First-principles data

[a thermal average over PBEsol's bands (fitted to HSE06's, with spin-orbit coupling)] monoclinic CdSiAsP (Cc, monoclinic), carriers: holes: hole conductivity effective mass (HSE06 bands) = 0.335 m0
[r²SCAN] CaNb2O(P4O13)(P2O7) (C2/m), (110) surface (remark: perhaps lowered by a distortion): E_surf = 0.77 J m-2
[r²SCAN] orthorhombic Nb2Cu (Fmmm, orthorhombic): heat of formation = 0.03 eV per atom
[r²SCAN] hexagonal Sc5NiPb3 (P63/mcm, hexagonal): heat of formation = -0.56 eV per atom
[G₀W₀@r2SCAN (with r2SCAN's spin-orbit coupling added)] Ba3Ga3NbSi2O14 (P321): calculated G0W0+SOC direct band gap = 6.09 eV, calculated E_g,dir − E_g (G0W0+SOC) = 0.09 eV
[PBEsol] La4GeTe3 (Cmmm), (201) surface: electron work function = 3.05 eV
[r2SCAN+rVV10] orthorhombic SrSc2Te4 (Pnma, orthorhombic): heat of formation = -1.61 eV per atom
[r²SCAN] rhombohedral Mn3Ge2 (R-3m, rhombohedral): K_0 = 72 GPa
[r²SCAN] cubic TiRh2Be (Fm-3m, cubic): ρ_calc = 8.58 g cm⁻³, energy relative to competing phases = -80 meV per atom, atomisation energy per atom = 5.71 eV per atom, electronic density of states at the Fermi level N(E_F) = 0.08 per eV per atom
[r²SCAN] orthorhombic Ni2Pd(015) slab (Immm, orthorhombic): E_surf = 1.89 J m-2
[r²SCAN] SmMoO4F (P21/c): ρ_calc = 5.30 g cm⁻³, energy relative to competing phases = 1 meV per atom
[r²SCAN] cubic strontium molybdenum trioxide (Pm-3m, cubic): ⟨σ_abs⟩/V over the 700–1350 nm band for a small sphere in H₂O = 10.3 μm² per μm³, ⟨σ_abs⟩/V over the 400–700 nm band for a small sphere in H₂O = 37.3 μm² per μm³
[r²SCAN] monoclinic Sc4SiTe3(011) slab (P2/c, monoclinic): E_surf = 0.70 J m-2
[Boltzmann equation in r2SCAN+rVV10] MgHgSeS (P3m1): ratio of coherence conductivity κ_c to total lattice thermal conductivity κ_L at 300 K (BTE with the r2SCAN functional) = 3.63 %, max-to-min anisotropy ratio of the phonon thermal conductivity at 300 K from r²SCAN BTE calculations = 1.75, smallest eigenvalue of the κ_L tensor at 300 K (r2SCAN-BTE) = 1.36 W m⁻¹ K⁻¹, mean relative spectral width of the phonon modes at 300 K from Boltzmann transport theory at the r²SCAN level = 4.91 %, average lattice thermal conductivity at 300 K (r2SCAN+rVV10) = 2.04 W m⁻¹ K⁻¹
[r²SCAN] orthorhombic TaMo(110) slab (Cmmm, orthorhombic): electron work function = 4.25 eV
[r²SCAN] tetragonal PbY5Te4 (I4/m, tetragonal): net spin moment = 0.00 Bohr magnetons per atom